First-principles data

Within r2SCAN, intermetallic Sr₃Au₆Sn₅ (space group Pmmn) is found to have a volume per atom of 24 Å^3/atom.
Y₈C₃NSe₃ (space group R3̄m) was studied in r2SCAN, where its volume per atom equals 21 Å^3/atom.